{"compound": "Si-I", "system": "defect pair of vanadium at an interstitial site and substitutional Au, charge +1, spin 1/2, about C2v symmetry, nucleus: Au with 4 Si at 2.40 to 2.46 Å and 1 V at 2.75 Å, part of the defect, 2.75 Å from the atom with the most spin", "method": "PBEsol on HSE06 geometries", "remark": "transition-metal guests' couplings missed their lab check; the ground state is unsure; may be spin-contaminated; rough, as it's sensitive to the k-mesh; the orbital term is left out, and may be large", "isotropic ¹⁹⁷Au hyperfine coupling a [MHz]": 1.87, "axial ¹⁹⁷Au hyperfine coupling b (A∥ = a + 2b) [MHz]": -7.18}
{"compound": "diamond (C)", "system": "substitutional Au, charge 0, spin 3/2, about Td symmetry, nucleus: Au with 4 C at 1.91 Å, part of the defect and with the most spin", "method": "DD-PBE0 on HSE06 geometries", "remark": "transition-metal guests' couplings missed their lab check; the orbital term is left out, and may be large", "isotropic ¹⁹⁷Au hyperfine coupling a [MHz]": -74.2, "axial ¹⁹⁷Au hyperfine coupling b (A∥ = a + 2b) [MHz]": 0.00}
{"compound": "4H-SiC", "system": "Au substituting for Si, 4H polytype, charge +1, spin 1, on the hexagonal site of Si, about Cs symmetry, nucleus: Au with 4 C at 2.09 to 2.14 Å, part of the defect, 2.14 Å from the atom with the most spin", "method": "DD-PBE0 on HSE06 geometries", "remark": "transition-metal guests' couplings missed their lab check; the ground state is unsure; the orbital term is left out, and may be large", "isotropic ¹⁹⁷Au hyperfine coupling a [MHz]": -65.0, "axial ¹⁹⁷Au hyperfine coupling b (A∥ = a + 2b) [MHz]": -9.94}